- H-decorated Σ5(001) twist GB in fcc-Cu, solute coverage 1.56 atoms/nm²: RPBE (remark: the same calculation in r2SCAN missed its lab check) impurity segregation energy at its preferred segregation site, relative to its preferred site in bulk copper (negative if bound) -0.10 eV